First-principles data

Formula	Symmetry	Case	Method	Remark	Result
RuAl	Pm-3m	free-standing 1.84 nm diameter [100] nanowire, 60 atoms per repeat, as Al30Ru30	PBEsol on rescaled r2SCAN geometries	functionals differ widely on its moments	largest atomic magnetic moment 0.00 μB
Ta	Im-3m, #229	free-standing [100] NW (diameter 0.79 nm), 9 atoms per repeat	r²SCAN	magnetic here, unlike the bulk, perhaps spuriously; functionals differ widely on its moments; its moments gain little, and may vanish with more k-points	largest atomic magnetic moment 0.17 μB; lowest atomic magnetic moment (negative if opposed to the largest) -0.01 μB; net sum of the atomic magnetic moments (per 9-atom cell) 0.49 μB
TiN	Fm-3m, #225	unsupported (111) film with a thickness of 0.37 nm, made, 3 atomic layers, both faces Ti-terminated	PBEsol on rescaled r2SCAN geometries	-	largest atomic magnetic moment 0.42 μB; lowest atomic magnetic moment (negative if opposed to the largest) -0.42 μB; net sum of the atomic magnetic moments (per 3-atom cell) 0.00 μB
NbSi2	P6222, #180	unsupported (0001) film with a thickness of 0.22 nm, made, 1 atomic layer	r²SCAN	magnetic here, unlike the bulk, perhaps spuriously; another spin state competes	largest atomic magnetic moment 1.24 μB; lowest atomic magnetic moment (negative if opposed to the largest) -0.02 μB; net sum of the atomic magnetic moments (per 3-atom cell) 1.20 μB
TaP	I41md, #109	unsupported (100) film with a thickness of 1.16 nm, made, 7 atomic layers	RPBE on rescaled r2SCAN geometries	-	largest atomic magnetic moment 0.20 μB; lowest atomic magnetic moment (negative if opposed to the largest) -0.03 μB; net sum of the atomic magnetic moments (per 28-atom cell) 0.42 μB
Co	Fm-3m, #225	unsupported (111) film with a thickness of 1.4 nm, made, 7 atomic layers	RPBE on rescaled PBEsol geometries	-	largest atomic magnetic moment 1.77 μB; lowest atomic magnetic moment (negative if opposed to the largest) 1.70 μB; net sum of the atomic magnetic moments (per 7-atom cell) 12.10 μB
CdTe	F-43m, #216	mode I cleavage on (111), cut between atomic planes 2.84 Å apart, with Cd outermost on one side and Te on the other	r²SCAN	may depend on the slab's thickness	largest atomic magnetic moment (rigidly separated, far apart) 0.08 μB
Al3Ti	I4/mmm, #139	free-standing [110] NW (diameter 0.61 nm), D022 structure, 10 atoms per repeat, as Al7Ti3	r²SCAN	magnetic here, unlike the bulk, perhaps spuriously	largest atomic magnetic moment 1.48 μB; lowest atomic magnetic moment (negative if opposed to the largest) -0.01 μB; net sum of the atomic magnetic moments (per 10-atom cell) 3.38 μB
Rh	Fm-3m	free-standing 0.38 nm thick (100) film, 2 atomic layers	r²SCAN	magnetic here, unlike the bulk, perhaps spuriously; functionals differ widely on its moments	largest atomic magnetic moment 0.72 μB; net sum of the atomic magnetic moments (per 2-atom cell) 1.44 μB
Si	Fd-3m, #227	(111) cleavage through a layer of interstitial H, 1.95 H per nm² or 1 per 4 primitive cells of the plane, neutral cell, cut between atomic planes 2.36 Å apart	r²SCAN	may be of another magnetic state	largest atomic magnetic moment (at a rigid opening of 0.25 Å) 0.10 μB; largest atomic magnetic moment (at a rigid opening of 0.45 Å) 0.17 μB; largest atomic magnetic moment (at a rigid opening of 0.55 Å) 0.19 μB; largest atomic magnetic moment (at a rigid opening of 0.65 Å) 0.20 μB; largest atomic magnetic moment (at a rigid opening of 0.9 Å) 0.21 μB; largest atomic magnetic moment (at a rigid opening of 1.4 Å) 0.22 μB
CoSi	P213, #198	unsupported (111) film with a thickness of 1.27 nm, made, 20 atomic layers, unlike faces with the top one Co-terminated and cut 0.71 Å above the next Si layer	RPBE on rescaled r2SCAN geometries	functionals differ widely on its moments	largest atomic magnetic moment 0.56 μB; lowest atomic magnetic moment (negative if opposed to the largest) -0.11 μB; net sum of the atomic magnetic moments (per 40-atom cell) 4.63 μB
W	Im-3m, #229	free-standing [110] NW (diameter 0.8 nm), 14 atoms per repeat	PBEsol on rescaled r2SCAN geometries	functionals differ widely on its moments	largest atomic magnetic moment 0.00 μB
Mo2N	I41/amd, #141	free-standing [001] NW (diameter 0.48 nm), 12 atoms per repeat, as Mo8N4	RPBE on rescaled r2SCAN geometries	-	largest atomic magnetic moment 0.11 μB; lowest atomic magnetic moment (negative if opposed to the largest) 0.00 μB; net sum of the atomic magnetic moments (per 12-atom cell) 0.88 μB
Mo	Im-3m, #229	free-standing [111] NW (diameter 0.94 nm), 12 atoms per repeat	r²SCAN	magnetic here, unlike the bulk, perhaps spuriously; functionals differ widely on its moments; another spin state competes	largest atomic magnetic moment 0.12 μB; lowest atomic magnetic moment (negative if opposed to the largest) -0.01 μB; net sum of the atomic magnetic moments (per 12-atom cell) 0.75 μB
VSi2	P6222, #180	free-standing [2-1-10] NW (diameter 0.65 nm), 12 atoms per repeat, as V4Si8	r²SCAN	partly reconstructed from the ideal cut; magnetic here, unlike the bulk, perhaps spuriously; functionals differ widely on its moments	largest atomic magnetic moment 1.56 μB; lowest atomic magnetic moment (negative if opposed to the largest) -1.14 μB; net sum of the atomic magnetic moments (per 12-atom cell) 0.77 μB
TaN	P-6m2, #187	unsupported (0001) film with a thickness of 1.3 nm, made, 9 atomic layers, both faces Ta-terminated	RPBE on rescaled r2SCAN geometries	functionals differ widely on its moments	largest atomic magnetic moment 0.00 μB